Calculated properties

With r²SCAN molecular dynamics, we obtain for the recoil ejection of O from the surface of initially bare cubic TaN(100), then modified (added O: 1.3 per nm²) (kick along the outward normal to the O atom, which has 1 O-Ta bond to the surface and is outermost, 0.77 nm² cell at 0 K, one trajectory after a recoil of 9.124 eV) a greatest force pulling the O back of 7.63 eV/Å, a rise of the O at the greatest force of 0.44 Å, an angle of its flight from the normal (as the O comes clear) of 2 degrees, a kinetic energy of its lateral motion (as the O comes clear) of 0.00 eV, a kinetic energy of the slab (as the O comes clear) of 0.08 eV and a largest displacement in the slab (as the O comes clear) of 0.17 Å.
With r²SCAN molecular dynamics, we obtain for the recoil ejection of O from the surface of clean TiN(100) surface after addition of 11.2 O/nm² (kick along the outward normal to the O atom, which has 2 O-Ti bonds to the surface and is outermost, 0.71 nm² cell at 0 K, one trajectory after a recoil of 10.04 eV) a greatest force pulling the O back of 5.74 eV/Å, a rise of the O at the greatest force of 0.89 Å, an angle of its flight from the normal (as the O comes clear) of 34 degrees, a kinetic energy of its lateral motion (as the O comes clear) of 0.28 eV, a kinetic energy of the slab (as the O comes clear) of 0.68 eV and a largest displacement in the slab (as the O comes clear) of 0.32 Å.